CdAs2O6 (P-31m) by r²SCAN -> rigidity modulus 69.5 GPa, Young modulus 181 GPa, lateral contraction ratio ν 0.30, D_calc 5.97 g/cm3, bulk modulus under hydrostatic loading 140 GPa, universal elastic anisotropy index 1.2
ZnGa3Sb4 (I-42m) by r2SCAN+rVV10 -> rigidity modulus 21.8 GPa, Young modulus 57.7 GPa, lateral contraction ratio ν 0.32, D_calc 5.63 g/cm3, bulk modulus under hydrostatic loading 54.7 GPa, universal elastic anisotropy index 0.61
Cs7Fe2O8 (P21/c) by r2SCAN+U -> rigidity modulus 11.1 GPa, Young modulus 29.2 GPa, lateral contraction ratio ν 0.32, D_calc 4.87 g/cm3, bulk modulus under hydrostatic loading 26.0 GPa, universal elastic anisotropy index 0.51
LiRuF6 (R-3) by r²SCAN -> rigidity modulus 19.4 GPa, Young modulus 43.4 GPa, lateral contraction ratio ν 0.12, D_calc 3.74 g/cm3, bulk modulus under hydrostatic loading 16.8 GPa, universal elastic anisotropy index 1.2
Ba3Fe2RuO9 (P63mc) by r2SCAN+U -> rigidity modulus 59.7 GPa, Young modulus 155 GPa, lateral contraction ratio ν 0.30, D_calc 6.34 g/cm3, bulk modulus under hydrostatic loading 126 GPa, universal elastic anisotropy index 0.38
K7Pt4(CN)16·6H2O (P-1) by r2SCAN+rVV10 -> rigidity modulus 9.7 GPa, Young modulus 25.4 GPa, lateral contraction ratio ν 0.32, D_calc 3.01 g/cm3, bulk modulus under hydrostatic loading 22.4 GPa, universal elastic anisotropy index 0.84
Na5LuMo4O16 (I41/a) by r²SCAN -> rigidity modulus 24.7 GPa, Young modulus 64.8 GPa, lateral contraction ratio ν 0.31, D_calc 4.27 g/cm3, bulk modulus under hydrostatic loading 57.8 GPa, universal elastic anisotropy index 0.23
Cu3Zn5 (P4/mmm) by r²SCAN -> rigidity modulus 37.6 GPa, Young modulus 103 GPa, lateral contraction ratio ν 0.36, D_calc 8.39 g/cm3, bulk modulus under hydrostatic loading 124 GPa, universal elastic anisotropy index 14
CuBO2 (I-42d) by r²SCAN -> rigidity modulus 79.8 GPa, Young modulus 214 GPa, lateral contraction ratio ν 0.34, D_calc 5.51 g/cm3, bulk modulus under hydrostatic loading 226 GPa, universal elastic anisotropy index 0.03
Sr2Ge3O8 (P21/c) by r²SCAN -> rigidity modulus 27.3 GPa, Young modulus 70.4 GPa, lateral contraction ratio ν 0.29, D_calc 4.37 g/cm3, bulk modulus under hydrostatic loading 51.2 GPa, universal elastic anisotropy index 1.2
Sc6Ni2Cu (Immm) by r²SCAN -> rigidity modulus 26.5 GPa, Young modulus 71.5 GPa, lateral contraction ratio ν 0.35, D_calc 4.35 g/cm3, bulk modulus under hydrostatic loading 78.6 GPa, universal elastic anisotropy index 0.18
Sc3PtO (Cmcm) by r²SCAN -> rigidity modulus 56.6 GPa, Young modulus 148 GPa, lateral contraction ratio ν 0.31, D_calc 6.97 g/cm3, bulk modulus under hydrostatic loading 128 GPa, universal elastic anisotropy index 0.42